First-principles data

PBE0-D3(BJ) on r²SCAN+rVV10 geometries predicts that the reaction Ge-Ge + HCl → Ge-Cl + H-Ge of one molecule with one Ge-Ge bond in amorphous phase of GeSe (at one 2.52 Å bond picked as typical, with the attacked Ge bonded to 4 Ge, and the leaving Ge to 2 Se and 2 Ge at angles of 85°, 114° and 120° to the bond) (remark: not checked against measurements; a learned potential made the glass) has an energy of the pre-reaction complex relative to the gas-phase molecule and the bare glass of 0.48 eV.
rev-vdW-DF2 on r²SCAN+rVV10 geometries gives the reaction Nb-O + H2 → Nb-H + H-O of one molecule with one Nb-O bond in amorphous phase of Nb2O5 (single typical site: bond length 1.86 Å, Nb under attack with 6 O neighbors, departing O with 2 Nb neighbors and a bond angle of 145°) (remark: not checked against measurements; a learned potential made the glass; the search is unsure in glasses with a metal) an energy of the pre-reaction complex relative to the gas-phase molecule and the bare glass of 0.14 eV.